Crystal & Symmetry & Case & Theory & Remark & Result & experiment \\
\hline
ordered Mg$_{0.6}$Zn$_{0.4}$O & #166 & at 6 GPa & GW (G₀W₀@r2SCAN) & - & computed lowest direct band-gap energy E$_{dir}$ 5.604 eV & - \\
calcium strontium hafnium oxide Ca$_2$SrHf$_2$O$_7$ & #139 & - & HISS+SOC & - & computed lowest direct band-gap energy E$_{dir}$ 6.287 eV; m$_h$* (harmonic average over directions) 1.306 m_e & - \\
MgS$_3$Se$_3$Zn$_5$ & #156 & +1.2% biaxial strain in the (0001) plane & OFR2 & - & volume per atom 22 Å³/atom & - \\
ZrTiMoPd intermetallic & #216 & - & EAM (force field) & - & G$_{VRH}$ 38.31 GPa; Hill Young's modulus E$_H$ 106.5 GPa; elastic stiffness c11 177.9 GPa; elastic stiffness c12 152.5 GPa; elastic stiffness c44 76.89 GPa; Poisson's ratio (Hill) 0.390 & - \\
nickel tin fluoride NiSnF$_6$ & #148 & at 5 GPa & MACE-MPA-0 (machine-learned potential) & without LO-TO splitting & top zone-centre optical mode 611 cm-1 & - \\
magnesium mercury zinc telluride MgHgZn$_2$Te$_4$ & #8 & - & HSE06 hybrid DFT & - & lattice parameter along the a axis 16.51 angstrom; unit-cell edge length b 4.463 angstrom; c lattice constant 7.757 angstrom; density ρ 5.667 g/cm³; nearest-neighbor distance averaged over all atoms 2.703 angstrom; angle β between the conventional lattice vectors a and c 117.4 ° & - \\
ordered Sn$_{0.375}$Si$_{0.125}$Ge$_{0.5}$ & #38 & -0.5% biaxial strain in the (100) plane & GFN1-xTB (tight binding) & without LO-TO splitting & top zone-centre optical mode 351 cm-1 & - \\
B$_2$NbO$_6$Rb & #148 & on the lattice of KB2NbO6 & r2SCAN+D3(BJ)-ATM & without LO-TO splitting & top zone-centre optical mode 1265 cm-1 & - \\
BrCs$_2$ILi$_2$O & #107 & - & r2SCAN meta-GGA & - & volume per atom 29 Å³/atom & - \\
In3Ga3P4Sb2 & P3m1 & +4.5% shear strain between [11-20] and [1-100] & HISS+SOC & doubtful: the result may have an error that comes from the set-up or the analysis & energy relative to the unstrained structure 7.864 meV per atom; τ 1.944 GPa & - \\
ScBS3 & R-3c & - & DFT (PBEsol) & without LO-TO splitting & top zone-centre optical mode 826 cm-1 & - \\
Ga$_3$Rh$_3$Ti$_3$VW$_2$ & #44 & - & r2SCAN meta-GGA & not the ground state & volume per atom 15 Å³/atom & - \\
AlB2-type chromium diboride & - & +2.25% biaxial strain in the (11-20) plane & HSE06 hybrid DFT & - & computed band gap E$_g$ 0.0 eV & unstrained CrB2 (P6/mmm): band gap = 0 eV (a metal, no gap) \\
Al$_4$AsGaSb$_4$ & #160 & +1.5% biaxial strain in the (0001) plane & PET-MAD-S 1.6 (machine-learned potential) & - & frequency of the lowest Γ-point optical mode (negative values denote imaginary frequencies) 36.26 cm-1 & - \\
zirconium tin oxide ZrSnO$_4$ & #119 & +1.6% biaxial strain in the (001) plane & DFT (PBEsol) & without LO-TO splitting & top zone-centre optical mode 656 cm-1 & - \\
AsErOZn & #166 & - & DFT (PBEsol) & - & magnetization M 0.7 Bohr magnetons per atom & - \\